Simulation summary

crystal	space group	system	theory	remark	result
ZrO$_{2}$	Pca2$_{1}$, #29	polar o-phase (b < c < a setting), (001)[100] shear, remaining stresses relaxed	HSE06 on r2SCAN geometries	on a coarse k-mesh that may miss the band edges	band gap (at r2SCAN's highest stress) 5.51 eV
BN	F$\bar{4}$3m, #216	mode I cleavage on (100), cleaved between atomic layers 0.90 Å apart, one surface B-terminated and the other N-terminated	r2SCAN	may depend on the slab's thickness; on a k-mesh that may miss the band edges	computed band gap (rigidly separated, far apart) 0.00 eV
IrSi	Pnma, #62	free-standing [100] NW (diameter 0.81 nm), wire stoichiometry Ir$_{10}$Si$_{10}$, 20 atoms in the 1D unit cell	RPBE on rescaled r2SCAN geometries	partly reconstructed from the ideal cut	computed band gap 0.07 eV
BeTe	F$\bar{4}$3m, #216	mode I cleavage on (110), beryllium and tellurium in the top layer of each fracture surface, split between planes spaced 2.00 Å apart	r2SCAN	on a k-mesh that may miss the band edges	computed band gap (at a rigid opening of 1.4 Å) 2.22 eV; computed band gap (at a rigid opening of 1.9 Å) 2.25 eV; computed band gap (at a rigid opening of 2.6 Å) 2.16 eV; computed band gap (at a rigid opening of 3.6 Å) 2.14 eV